LDA run on KInMoWO8 (space group P3m1) (remark: doubtful: it includes the strain energy of another functional's geometry) finished: energy of mixing from KInMo2O8 and KInW2O8 in the P-3m1 structure = 0.217 meV/atom
SevenNet-0 (machine-learned potential) run on CaSnSeO6 (space group #149) finished: lowest optical phonon at the zone centre (negative if imaginary) = 109.4 cm⁻¹
PBEsol run on Ta5V (space group #164) (remark: doubtful) finished: density of states within about 0.2 eV of the Fermi level = 1.354 states/eV per atom
r2SCAN run on SnSi2Ge3 (space group I-4m2), +1% uniaxial strain along [001] finished: energy relative to the unstrained cell = 0.675 meV/atom, uniaxial stress, positive in tension = 1.025 GPa
PBEsol run on CuAuZnGeSe4 (space group #82) (remark: without LO-TO splitting) finished: highest zone-center phonon frequency = 240 cm-1
PBEsol run on Sc2SeTe (space group #194) finished: lowest optical phonon at the zone centre (negative if imaginary) = 77.97 cm⁻¹, resistivity from phonons at 300 K (in the basal plane) = 50.22 μΩ cm, resistivity from phonons at 300 K (along c) = 27.67 μΩ cm, electron-phonon coupling constant λ = 0.347, electrons' mean free path at 300 K = 5.449 nm
HSE06 run on yttrium orthovanadate (space group #141) finished: computed smallest direct gap = 4.589 eV; vs lab value: band gap 3.7 eV (host lattice of activated phosphor)
rVV10 run on InGeTe3 (space group #162) finished: shear modulus (Hill average) = 14.60 GPa, Young's modulus (Hill average) = 38.06 GPa, elastic constant C11 = 61.62 GPa, elastic constant C12 = 26.01 GPa, elastic constant C13 = 21.96 GPa
PET-MAD-S 1.6 (machine-learned potential) run on Mg2InN (space group #194) finished: volume = 16.7 Å³/atom
PBEsol run on Mg2ZnO3 (space group Cc), +2.4% biaxial strain in the (001) plane, other dimensions held (remark: without LO-TO splitting) finished: highest zone-center phonon frequency = 510 cm-1
HSE06+BSE run on CdB2SiO6 (space group #148) finished: refractive index at 589 nm with excitons = 1.877
SevenNet-0 (machine-learned potential) run on CaAgSi3 (space group #107) (remark: doubtful: it relaxed to a cell whose proportions differ from the given one's by over 8%; without LO-TO splitting) finished: highest zone-center phonon frequency = 381 cm-1
r2SCAN run on SnGe4O9 (space group #5) finished: lattice constant a = 7.385 Å, lattice constant b = 11.51 Å, lattice constant c = 4.645 Å, density = 5.126 g/cm³, mean distance to the nearest neighbour = 1.790 Å, β of the conventional cell = 114.8 °
PBEsol run on LaInF6 (space group Fm-3m) finished: mean electron effective mass = 0.85 m_e
ωB97X run on CoSbTe (space group #198) finished: computed band gap = 4.73 eV
r2SCAN run on TaCr (space group #221) finished: computed band gap = 0.00 eV